First-principles data

| Compound | Symmetry | Case | Functional | Ordering energy by a learned potential's cluster expansion [meV per atom] |
|---|---|---|---|---|
| trigonal ordered Zr₀.₂₅Ti₀.₇₅Ni₃ | P3̄m1 | pair: Ti Zr | PET-OMATPES, in a cluster expansion on structures that the potential relaxed and DFT didn't | -2 |
| orthorhombic CaTmNiGe₃ | Cmmm | pair: Ca Tm | PET-OMat, in a cluster expansion on structures that the potential relaxed and DFT didn't | 3 |
| tetragonal Mn₂Co₄GaP | P4/mmm | pair: Ga P | PET-OMATPES, in a cluster expansion on structures that the potential relaxed and DFT didn't | 8 |